SrMgPt [Pnma] was studied in r2SCAN, where its current spin polarization P (majority minus minority) equals 0.00 %, its minimum plasma frequency over all directions equals 3.36 eV, its ω_p (maximum over directions) equals 4.06 eV, its ρλ figure of merit equals 24.1 10⁻¹⁶ Ω m², its (ρλ)_min (best transport axis) equals 19.8 10⁻¹⁶ Ω m² and its resistivity scaling figure of merit ρ_0 × λ (worst axis) equals 27.8 10⁻¹⁶ Ω m².